Computed values

formula  method  remark  formation energy [eV/atom]
melt-quenched amorphous Mg26.8Al14.3Si3.6O55.4  DFT-r2SCAN  a learned potential made the glass  -2.926